First-principles data

hexagonal Ru (P6_3/mmc, no. 194), osmium on a ruthenium site at an I1-type (0001) stacking fault by r²SCAN (remark: this method missed its lab check) => Δγ per 1% of sites (dilute random solution estimate) 0.5 mJ/m²
SiO2(101) (α-cristobalite, single SiOH: 4.9 nm⁻²), C atom (in CH3; bonded to 3 H, and to O of the surface) of reacted CH2 (turned into CH3 (with H from the slab, on O)), coverage 0.61 per nm² by PBEsol ΔSCF on r2SCAN+rVV10 geometries (remark: not checked against measurements; other products may be lower) => C 1s CLS relative to C coordinated to 4 H in an isolated CH4 molecule 1.43 eV
the gas-phase reaction SiMeCl3 + HF → SiFCl3 + CH4 by transition-state theory on CCSD(T)//PBE0-D3(BJ) (remark: not checked against measurements; the barrier from the reactants' complex may be much higher) => common logarithm of the pseudo-unimolecular rate constant in s⁻¹ at 200 °C with the co-reactant at 100 Pa -17.6, common logarithm of the pseudo-unimolecular rate constant in s⁻¹ at 300 °C with the co-reactant at 100 Pa -14.1, common logarithm of the pseudo-unimolecular rate constant in s⁻¹ at 400 °C with the co-reactant at 100 Pa -11.6
clean W(110) surface, reaction [C5H7O2]* + MoOF4 → F* + [C5H7O2]MoOF3* at a full inhibitor layer of acetylacetone (enol) (bound by Hacac → C5H7O2* + ½ H2; 2.7 per nm²), 1.48 nm² cell by optB88-vdW//r2SCAN+rVV10 (remark: not checked against measurements; an unconfirmed saddle) => apparent barrier (transition state vs. separated reactants) -0.15 eV
gas-phase dissociation Ga(acac)3⁺ → Ga(acac)2⁺ + acac, acac: acetylacetonato by ωB97M-V//ωB97X-D3(BJ) (remark: not checked against measurements) => E_diss at 0 K 1.24 eV
wurtzite GaN (P63mc), Ge on Ga's site next to interstitial N, charge 0, Cs symmetry, local vibrational mode: the 5th highest of 5, in a phonon gap by r²SCAN => KE(defect N)/KE(mode) 0.30, fraction of the mode's kinetic energy on a Ga atom 1.85 Å from the defect's N atom (larger fraction of 2 such atoms) 0.14, kinetic energy fraction of the mode localized on the smaller contributor of the 2 Ga neighbors at 1.85 Å from the defect N 0.14, fraction of the mode's kinetic energy on a nearby Ge atom 0.14, fraction of the mode's kinetic energy on a nearby Ga atom 0.04, angle of the mode eigenvector to the crystallographic c axis at the defect's nitrogen atom 31 °
amorphous InGaZnO_x (In/Ga/Zn molar ratio 1/1/2), O atom (bonded to 3 In and 1 Zn; 2.73 Å from the defect) at an O vacancy holding one H (charge -1; as H on metal; the missing O was bonded to 3 In and 1 Zn; nearest metals Zn at 1.9 Å, In at 2.2 Å, In at 2.6 Å, In at 3.1 Å and Zn at 3.7 Å) by LAK on r2SCAN geometries (remark: such values missed their lab check; a learned potential made the glass; metals trap two of the electrons, and in HSE06 such forms are almost never as stable as charge +1; includes a lasting rearrangement of the glass) => ¹⁷O quadrupolar coupling constant C_Q 4.10 MHz
monoclinic ZrHfO4 (Pc, no. 7), Cu_Hf defect, polar orthorhombic phase, Hf and Zr in alternate (001) planes, charge -3, atom: O with 1 Hf at 1.98 Å, 1 Zr at 2.05 Å and 1 Cu at 2.11 Å, 2.1 Å from the defect by HSE06 ΔSCF on r2SCAN geometries (remark: such values missed their lab check) => O 1s core-level shift relative to the same site in the perfect crystal -0.84 eV, ΔEB(O 1s) relative to the perfect-crystal O site average -1.08 eV